Computed values

Q: What does vdW-DF-cx give for V2Ir5Mn (space group Amm2) (at the lattice parameters of Ta2Ir5Mn)?
A: The net moment is 0.3 μB/atom.

Task: estimate the optB88-vdW result for Sn2Te3 (space group R-3m) ((0001) in-plane biaxial strain of +3%, no out-of-plane cell relaxation).
Answer: density of states within about 0.2 eV of the Fermi level 0.564 states/eV per atom

Task: estimate the r2SCAN result for Ni4SiGe3 (space group Pm) ((010) biaxial strain, ε = -1.5%).
Answer: density of states within about 0.2 eV of the Fermi level 0.257 states/eV per atom and mean in-plane stress, positive in tension -2.869 GPa

Task: estimate the r2SCAN result for LaSn2BiO6 (space group R-3).
Answer: volume 17 Å³/atom

Q: What does LDA give for CsNa2TaSe3O (space group Cm) (under 2 GPa)?
A: The mean electron mass is 1.75 m_e.

Task: estimate the HLE17 result for NbSn2S6 (space group P-31m).
Answer: density of states within about 0.2 eV of the Fermi level 0.283 states/eV per atom

Task: estimate the PET-OMat-S (machine-learned potential) result for InAl4NAs4 (space group R3m).
Answer: volume 22 Å³/atom

Task: estimate the r2SCAN result for HgSb2SeSCl2 (space group Cm).
Answer: volume 29 Å³/atom

Q: What does evGW0@r2SCAN give for Se2Br (space group C2/m)?
A: The theoretical band gap is 1.2 eV.

Q: What does PBEsol give for CoNi5Te8 (space group F-43m)?
A: The density of states within about 0.4 eV of the Fermi level is 0.617 states/eV per atom.

Q: What does HSE06+D3(BJ) give for PbH3BrClF (space group Pnma) (remark: doubtful: it includes the strain energy of another functional's geometry)?
A: The energy of formation is -0.2 eV/atom.

Task: estimate the LDA result for C6H4FN3 (space group Fdd2).
Answer: theoretical band gap 3.2 eV

Task: estimate the HSE06+D3(BJ) result for Te2I (space group C2/m).
Answer: theoretical band gap 0.7 eV
When Te2I (phase not stated) is measured, the band gap is 0.69 eV (single crystal, thermal gap from conductivity, electrical conductivity vs temperature).

Q: What does r2SCAN+D3(BJ) give for C6H4S4 (space group P21/c) (under 4.5 GPa) (remark: without LO-TO splitting)?
A: The top optical phonon is 3259 cm-1.

Q: What does r2SCAN give for W2CoRh (space group P1) (P1 ordered phase, 50% dissimilar pairs)?
A: The volume is 14 Å³/atom.

Q: What does SCAN give for VPdAu (space group Pmmm) (+1% [001] uniaxial strain)?
A: The density of states within about 0.2 eV of the Fermi level is 0.689 states/eV per atom.